Calculated properties

crystal  symmetry  case  functional  remark  result
HfO6Sr2Ta  No. 123  shear strain of +6.75% between the [001] and [110] directions  PET-OMat-S (machine-learned potential)  -  elastic strain energy 11.52 meV atom⁻¹; shearing stress 4.079 GPa
Al2CuRu  No. 65  -1% equibiaxial strain in (100)  PET-MAD-S 1.6 (machine-learned potential)  -  elastic strain energy 2.262 meV atom⁻¹; mean in-plane stress σ∥ (positive = tensile) -2.798 GPa
magnetite (Fe3O4)  Fd-3m  +2.4% biaxial strain in the (001) plane, other dimensions held  SevenNet-0 (machine-learned potential)  not the ground state  elastic strain energy 8.921 meV atom⁻¹; mean in-plane stress σ∥ (positive = tensile) 5.492 GPa
CN4Si2  No. 41  -2.4% equibiaxial strain in (001)  MACE-MPA-0+D3(BJ) (machine-learned potential)  -  elastic strain energy 17.51 meV atom⁻¹; mean in-plane stress σ∥ (positive = tensile) -7.286 GPa
Al2AsP  No. 156  +0.75% equibiaxial strain in (0001)  PBEsol  -  elastic strain energy 1.238 meV atom⁻¹; mean in-plane stress σ∥ (positive = tensile) 1.261 GPa
O2Ti (anatase)  -  uniaxially strained by -1.5% along [001]  PET-OMat-S (machine-learned potential)  -  elastic strain energy 0.946 meV atom⁻¹; longitudinal stress in uniaxial tension (+) or compression (−) -1.714 GPa
Pt3Si4Zr  No. 6  +3% equibiaxial strain in (001)  SevenNet-l3i5 (machine-learned potential)  -  elastic strain energy 10.37 meV atom⁻¹; mean in-plane stress σ∥ (positive = tensile) 3.047 GPa
WMo2  Fmmm  -1.5% biaxial strain in the (001) plane  SevenNet-l3i5 (machine-learned potential)  -  elastic strain energy 5.867 meV atom⁻¹; mean in-plane stress σ∥ (positive = tensile) -4.050 GPa
O2SnZn  No. 6  +1.5% equibiaxial strain in (001), other strain components zero  PBE  -  elastic strain energy 2.851 meV atom⁻¹; mean in-plane stress σ∥ (positive = tensile) 2.149 GPa
2H β-GaSe  -  +2% equibiaxial strain in (0001), other strain components zero  SevenNet-l3i5+D3(BJ) (machine-learned potential)  -  elastic strain energy 6.834 meV atom⁻¹; mean in-plane stress σ∥ (positive = tensile) 2.102 GPa
MoN2W  No. 9  -2% equibiaxial strain in (001)  SevenNet-0 (machine-learned potential)  -  elastic strain energy 18.56 meV atom⁻¹; mean in-plane stress σ∥ (positive = tensile) -14.90 GPa
AsSSe2Tl3  No. 8  +1.6% uniaxial deformation along [001], cell otherwise fixed  LDA  -  elastic strain energy 0.858 meV atom⁻¹; longitudinal stress in uniaxial tension (+) or compression (−) 0.645 GPa